DFT results

Ca2In (P-62m, no. 189) by PET-OMAD-S (machine-learned potential) => elastic constant C44 20.36 GPa, Poisson's ratio (Hill average) 0.279, longitudinal speed of sound in a polycrystal 3.770 km/s, transverse speed of sound in a polycrystal 2.087 km/s, elastic Debye temperature 218.4 K